YCoBN (space group P4/nmm), neutral Y interstitial, 32-atom cell | AM05 | electronic density of states near the Fermi level (within about 0.4 eV): 0.355 states/eV per atom
monoclinic ordered In0.4Al0.6P0.6As0.4 (space group Cm) | r2SCAN+D3(BJ) | average volume per atom: 23.1 Å³ per atom
In2SnGeO7 (space group Cm) | hybrid DFT (HSE06) | average volume per atom: 13.8 Å³ per atom
Sr3MnN3 (space group Cmcm), Cd substituting for Mn, 1 in 4 | DFT (r2SCAN) | a-axis lattice constant: 9.023 Å | b: 10.79 Å | c-axis length: 5.342 Å | mean dopant–neighbour distance over the 3 closest atoms: 2.231 Å | relative change in mean atomic volume: 3.765 %
orthorhombic Pd3Cu13 (space group Amm2), neutral Pd-on-Cu antisite defect (site 6 of 7), 32-atom cell, Pd-rich | DFT (r2SCAN) | formation energy: -0.13 eV
tetragonal Be7FeCu8 (space group I4/mmm), close pair | DFT-LDA | electronic density of states near the Fermi level (within about 0.4 eV): 0.347 states/eV per atom | spin polarisation of the electronic states near the Fermi level: -18.03 % | net spin magnetic moment per cell: 4.102 μ_B | largest on-site spin moment: 2.019 μ_B
ScTi3 (space group P63/mmc), neutral Ti vacancy, 24-atom cell | hybrid DFT (HSE06) | electronic density of states near the Fermi level (within about 0.4 eV): 0.780 states/eV per atom
hexagonal Nb2PdAl3 (space group P6_3/mmc) | DFT (PBEsol) | heat of formation: -0.58 eV per atom
Fe2Si (space group P-62m) | r2SCAN+rVV10 | total magnetic moment per atom: 1.43 μ_B/atom
Sc4Al3N7 (space group Cm) | DFT (r2SCAN) | calculated widest gap in the density of states around EF: 0.967 eV | calculated HOMO-LUMO energy gap ΔEHL: 0.967 eV
monoclinic YAg5Al7 (space group C2), neutral Ag-site vacancy (next to 4 Ag and 6 Al), 26-atom cell | hybrid DFT (HSE06) | electronic density of states near the Fermi level (within about 0.4 eV): 0.231 states/eV per atom
cubic PtCu3 (space group Pm-3m), Co-on-Pt substitution, 1 in 8 | HSE12s (remark: doubtful) | net spin magnetic moment per cell: 1.99 μ_B
LaPd2Sn2 (space group C2/m), (110) surface, 13.0 Å film | hybrid DFT (HSE06) (remark: doubtful: it includes the strain energy of another functional's geometry) | surface energy: 1.13 J/m2
orthorhombic ordered Rb2K4Sb0.5As0.5Bi (space group Imm2) | r2SCANh | calculated band-gap energy: 0.63 eV
orthorhombic Ni3CuAl2 (100) surface (space group Cmmm), 3.5 Å film | DFT-LDA | E_vac − EF: 4.48 eV
tetragonal In2AlTe4 (space group I-42m) | DFT (r2SCAN) (remark: doubtful: it relaxed to a cell whose proportions differ from the given one's by over 8%) | calculated band-gap energy: 0.00 eV
hexagonal Ga3P2As (space group P6_3mc), Hg-on-Ga substitution (next to 1 As and 3 P), 1 in 24 | hybrid DFT (HSE06) (remark: doubtful) | net spin magnetic moment per cell: 0.000 μ_B | largest on-site spin moment: 0.000 μ_B
ZrTiSe4 (space group P2/m), Rh substituting for Zr, 1 in 4 | DFT (r2SCAN) (remark: doubtful: it includes the strain energy of another functional's geometry) | substitutional energy: 3.65 eV
orthorhombic SrAuP (100) surface (space group Immm), 8.6 Å film | optB88-vdW (remark: doubtful: it includes the strain energy of another functional's geometry) | surface energy: 1.10 J/m2
orthorhombic LaOs2B2 (space group Fddd), P-on-B substitution, 1 in 12 | r2SCAN+D3(BJ)+SOC | electronic density of states near the Fermi level (within about 0.4 eV): 0.353 states/eV per atom
CuAu-ordered Ga2AsSb (space group P-4m2), neutral Ga vacancy, 32-atom cell, from the pure elements | DFT (PBEsol) | formation energy: 2.17 eV
tetragonal LaSc5Zn4 (space group P4/mmm) | DFT (PBEsol) | average volume per atom: 20.1 Å³ per atom
zinc-blende ZnO, Cd-on-Zn substitution, 1 in 16 | r2SCAN0 | calculated widest gap in the density of states around EF: 3.271 eV | calculated HOMO-LUMO energy gap ΔEHL: 3.271 eV [experiment: undoped ZnO (zinc blende, F-43m): band gap 3.27 eV]
ordered ReO3-type FeZrF6 | DFT (r2SCAN) (remark: doubtful: the run may have ended in a false, metastable or unconverged electronic or spin state) | electronic density of states near the Fermi level (within about 0.4 eV): 0.504 states/eV per atom | spin polarisation of the electronic states near the Fermi level: -100 %